## NbO₂F in Ima2, hole transport
r2SCAN + spin-orbit coupling results
thermopower S with 1e+18 carriers/cm³ at 600 K: 806 μV/K
thermopower S with 1e+19 carriers/cm³ at 600 K: 608 μV/K
thermopower S with 1e+20 carriers/cm³ at 600 K: 410 μV/K
thermopower S with 1e+21 carriers/cm³ at 600 K: 214 μV/K

## MnGa₂TeSe₃ in P1, at 300 kelvin
r2SCAN+rVV10 results
κ_L along a in a single 100 nm grain: 2.5 W/m-K
lattice thermal conductivity along the b axis within a single 100 nm grain: 2.6 W/m-K
lattice thermal conductivity along the c axis within a single 100 nm grain: 3.4 W/m-K

## NdAuIn in P-62m
DFT-r2SCAN results
total e–ph coupling constant: 0.33
proportion of the total e-ph coupling strength λ carried by the three lowest-lying branches: 33 %
SC transition temperature with 4f magnetism ignored: 0.00 K
anisotropic superconducting T_c neglecting 4f magnetic moments: 0.00 K
electronic heat capacity coefficient renormalised by electron-phonon coupling: 4.1 mJ/(K² mol of formula units)
sum of the spin-up and spin-down DOS at the Fermi energy: 0.44 per eV per atom

## Ba₂TiSe₄ in P2₁/m
r2SCAN+rVV10 results
one-dimensional r.m.s. amplitude of vibration of barium atoms at 0 K: 0.043 Å
one-dimensional r.m.s. amplitude of vibration of titanium atoms at 0 K: 0.044 Å
one-dimensional r.m.s. amplitude of vibration of selenium atoms at 0 K: 0.049 Å

## AuAsSe in Cm
r2SCAN+rVV10 results
remark: without LO-TO splitting
highest-frequency Γ mode without LO–TO splitting: 225 cm^-1

## Ti3Ni4Sb4 in I-42m
DFT-r2SCAN results
maximum thickness-shear electromechanical coupling coefficient k²: 1.0 %
maximum e_31,f: 0.43 C/m²
maximum energy harvesting figure of merit: 0.83 GPa

## hexagonal Nd(OH)₃
DFT-r2SCAN results
frequency of the most intense IR-active phonon: 146 cm^-1
I_IR of the strongest band: 1280 km/mol
IR intensity summed over all modes: 2867 km/mol
highest polar longitudinal optical phonon frequency: 3805 cm^-1

## ScZr₂ in Cmcm
DFT-r2SCAN results
average frequency weighted by the Sc partial VDOS: 174 cm^-1
average frequency weighted by the Zr partial VDOS: 133 cm^-1

## BaAg₂Ta₂O₇ in I4/mmm
DFT-r2SCAN results
maximum phonon wavenumber: 874 cm^-1
average phonon wavenumber: 285 cm^-1
Debye temperature θ_D from the average phonon frequency: 547 K
maximum phonon gap: 10 cm^-1
zero-point energy: 53.0 meV per atom
specific heat capacity at constant volume c_V (T = 298 K): 0.299 J/(g K)

## MgZnZrO₄ in Imma, at 600 kelvin
DFT-r2SCAN results
upper cut-off frequency enclosing 50% of the integrated spectral thermal conductivity κ(ω) for 100 nm grains: 83 cm^-1
upper cut-off frequency enclosing 90% of the integrated spectral thermal conductivity κ(ω) for 100 nm grains: 259 cm^-1

## Cu2MnHfS4 in I-42m
r2SCAN and PBEsol+U results
highest polar longitudinal optical phonon frequency: 371 cm^-1

## Sn₃S₄ in C2/m
HSE06 + spin-orbit coupling results
σ/τ in the direction of maximum conductivity at zero doping and T = 600 K: 0.0070 ×10¹⁸ per Ω m s
σ/τ in the direction of maximum conductivity at zero doping and T = 900 K: 0.13 ×10¹⁸ per Ω m s
σ_2/τ (undoped, 600 K): 0.0024 ×10¹⁸ per Ω m s
σ_2/τ (undoped, 900 K): 0.055 ×10¹⁸ per Ω m s
relaxation-time-normalized conductivity at 600 K (undoped, third-highest principal value): 0.00099 ×10¹⁸ per Ω m s
relaxation-time-normalized conductivity at 900 K (undoped, third-highest principal value): 0.027 ×10¹⁸ per Ω m s

## Cu₂MgSnS₄ in I4̄2m
r2SCAN + spin-orbit coupling results
remark: The undoped crystal's own electrons and holes change the coefficient by 10 μV/K or more up to 10¹⁸ per cm³ at 600 K and up to 10¹⁹ at 900 K, and the second set's often at heavier doping and lower temperature too. Those values, of which some even have their sign reversed, hang on the gap, and on giving electrons and holes the same relaxation time. r2SCAN usually makes a gap too narrow. HSE06 gives these bands a gap of 1.47 eV
intrinsic carrier concentration n_i at T = 300 K: 8.4e+13 per cm³
intrinsic carrier concentration n_i at T = 600 K: 1.1e+17 per cm³
intrinsic carrier concentration n_i at T = 900 K: 1.7e+18 per cm³

## beta-GaO(OH), at 600 kelvin
DFT-r2SCAN results
κ_L along a in a single 100 nm grain: 6.4 W/m-K
lattice thermal conductivity along the b axis within a single 100 nm grain: 3.7 W/m-K
lattice thermal conductivity along the c axis within a single 100 nm grain: 4.0 W/m-K

## Y3AsO7 in Cmcm, electrons
HSE06 + spin-orbit coupling results
thermopower S with 1e+18 carriers/cm³ at 300 K: -441 μV/K
thermopower S with 1e+19 carriers/cm³ at 300 K: -248 μV/K
thermopower S with 1e+20 carriers/cm³ at 300 K: -90 μV/K
thermopower S with 1e+21 carriers/cm³ at 300 K: -26 μV/K

## AgBiOTe in P4/nmm
DFT-r2SCAN results
E_above_hull: 13 meV per atom
cohesive energy: 3.19 eV atom⁻¹
D_calc: 9.00 g cm⁻³
formation energy per atom including spin-orbit coupling: -0.515 eV atom⁻¹

## MgCoSnO₄ in Imma
r2SCAN+U and HSE06 results
highest polar longitudinal optical phonon frequency: 693 cm^-1

## Sr₂Cu₃O₄Br₂ in I4/mmm, at 600 kelvin
DFT-r2SCAN results
lattice contribution to the thermal conductivity parallel to a: 2.4 W/m-K
κ_L along b: 2.4 W/m-K
lattice thermal conductivity along the c axis: 0.71 W/m-K

## CuGeO3 in C2/m, at 300 K
r2SCAN+rVV10 results
median group speed of heat-carrying modes in the direction of best heat conduction: 2.7 km s⁻¹
median lifetime of the phonons responsible for heat conduction along the easiest heat-flow direction: 9.5 ps

## InSnAsSe in P3m1
r2SCAN+rVV10 and r2SCAN results
maximum thickness-shear electromechanical coupling coefficient k²: 0.7 %
maximum e_31,f: 0.23 C/m²
maximum energy harvesting figure of merit: 0.49 GPa

## Cs₂Hg₃S₄ in Ibam, hole transport
HSE06 + spin-orbit coupling results
remark: The holes are so heavy that they may hop rather than move in bands, which the calculation assumes
thermopower S with 1e+18 carriers/cm³ at 600 K: 807 μV/K
thermopower S with 1e+19 carriers/cm³ at 600 K: 609 μV/K
thermopower S with 1e+20 carriers/cm³ at 600 K: 411 μV/K
thermopower S with 1e+21 carriers/cm³ at 600 K: 218 μV/K

## X2-Sc₂SiO₅, at 600 kelvin
DFT-r2SCAN results
50% thermal conductivity accumulation frequency: 77 cm^-1
90% thermal conductivity accumulation frequency: 366 cm^-1

## Ba2CeSbO6 in C2/m, at 300 K
r2SCAN+U results
50% thermal conductivity accumulation frequency: 83 cm^-1
90% thermal conductivity accumulation frequency: 253 cm^-1

## AuPS₄ in P1̄
DFT-HSE06 results
high-frequency dielectric constant: 5.22
refractive index: 2.28
birefringence: 0.912
reflectivity below the band gap: 0.153
electronic polarizability: 21.4 Å³ per formula unit

## WMo₂Se₆ in P3m1
HSE06 + spin-orbit coupling results
intrinsic electrical conductivity divided by the relaxation time at 900 K: 0.0030 ×10¹⁸ per Ω m s

## Zn₄MnS₅ in P3m1
DFT-r2SCAN results
maximum phonon wavenumber: 346 cm^-1
average phonon wavenumber: 210 cm^-1
Debye temperature θ_D from the average phonon frequency: 403 K
maximum phonon gap: 63 cm^-1
zero-point energy: 39.1 meV per atom
specific heat capacity at constant volume c_V (T = 298 K): 0.473 J/(g K)

## AgCuIn₂Se₄ in I4̄2m
r2SCAN+rVV10 results
one-dimensional r.m.s. amplitude of vibration of silver atoms at 0 K: 0.056 Å
one-dimensional r.m.s. amplitude of vibration of copper atoms at 0 K: 0.056 Å
one-dimensional r.m.s. amplitude of vibration of indium atoms at 0 K: 0.043 Å
one-dimensional r.m.s. amplitude of vibration of selenium atoms at 0 K: 0.045 Å

## Sr2Al2SiO7 in P21, at 300 K
DFT-r2SCAN results
50% thermal conductivity accumulation frequency: 57 cm^-1
90% thermal conductivity accumulation frequency: 252 cm^-1

## D022 NbPd3 in I4/mmm
DFT-r2SCAN results
rms displacement of Nb along c at 298 K: 0.065 Å
rms thermal displacement of Nb atoms normal to the c axis at 298 K: 0.064 Å
rms displacement of Pd along c at 298 K: 0.067 Å
rms thermal displacement of Pd atoms normal to the c axis at 298 K: 0.066 Å

## V₃AlC₂ in P6₃/mmc
DFT-r2SCAN results
average on-site force constant of V: 290 N/m
average on-site force constant of Al: 121 N/m
average on-site force constant of C: 299 N/m

## CsCu₂Sc₃Te₆ in C2/m
HSE06 + spin-orbit coupling results
intrinsic carrier concentration n_i at T = 300 K: 1.3e+15 per cm³
intrinsic carrier concentration n_i at T = 600 K: 4.2e+17 per cm³
intrinsic carrier concentration n_i at T = 900 K: 4e+18 per cm³

## Na₂CuAs in Cmcm
DFT-r2SCAN results
specific heat capacity at constant volume c_V (T = 298 K): 0.517 J/(g K)